First-principles data

## baddeleyite (ZrO2), Cr on the Zr site, charge state -2, total spin 2, approximate point group C1
r²SCAN on HSE06 geometries results
spin population summed over all Cr atoms: 3.66 electrons
spin population summed over all O atoms: 0.25 electrons
spin population summed over all Zr atoms: 0.09 electrons